Calculated properties

crystal, space group, case, functional, remark, result
Ti3AlC, Pm-3m, "biaxial ε∥ = -1.2%, (001) plane", HSE03, -, average volume per atom 14 Å^3/atom
zinc-blende ZnS, -, "biaxial ε∥ = -2%, (110) plane", LDA+U, -, strain-induced change in total energy 7.738 meV atom⁻¹; mean in-plane normal stress in the tension-positive convention -3.319 GPa
Hf2TaNi, P4/mmm, -, r²SCAN, -, lattice parameter a 3.090 Å; lattice parameter c 7.502 Å; mass per unit volume 13.83 g cm⁻³; mean nearest-neighbour distance 2.814 Å
TaV4W, F-43m, -, TM, -, density of states within about 0.2 eV of the Fermi energy 0.352 states/eV per atom
Ca3MgRh4N4, I-42m, -, PET-MAD-S 1.6 (machine-learned potential), -, K0 127 GPa
BaRaCaSO6, F-43m, -, PBEsol+D3(BJ), -, K0 137 GPa
RbAgH2Br4, I222, -, r²SCAN+D3(BJ), -, frequency of the lowest Γ-point optical mode (negative values denote imaginary frequencies) 18.99 cm^-1; one-third of the trace of the high-frequency dielectric tensor 3.187; isotropically averaged refractive index n(λ → ∞) 1.785
ZrTi2C, Cmmm, -, r²SCAN, -, average volume per atom 16 Å^3/atom
MnIr7, Fm-3m, -, PBEsol, not the ground state, elastic tensor component C44 279.8 GPa; largest local magnetic moment (spin contribution) 2.392 Bohr magnetons; polycrystalline Poisson's ratio ν (Hill average) 0.222; polycrystalline longitudinal sound velocity 5.585 km/s; polycrystalline shear wave velocity 3.340 km/s; θD^el 459.2 K
BaCa4O5, C2/m, -, PBEsol, -, formation enthalpy -2.9 eV atom⁻¹
MnCo5As, P4/mmm, -, PBEsol, doubtful, frequency of the lowest Γ-point optical mode (negative values denote imaginary frequencies) 179.7 cm^-1
Be2PN3, Cmc21, +1.5% uniaxial strain along [001], r²SCAN, -, static dielectric constant 9
Ti3Ga, P63/mmc, on the lattice of Ti3Sn, HSE06, -, theoretical energy gap 0.0 eV
Al3Co2, P-3m1, -, r²SCAN, -, average volume per atom 13 Å^3/atom
Ca3SnF2, Cmcm, -0.8% biaxial strain in the (001) plane, r²SCAN, doubtful, static dielectric constant 21
AlB2-type scandium diboride, P6/mmm, -, HSE12s, -, density of states within about 0.2 eV of the Fermi energy 0.226 states/eV per atom; Fermi-surface average of vF 7.313 10⁵ m/s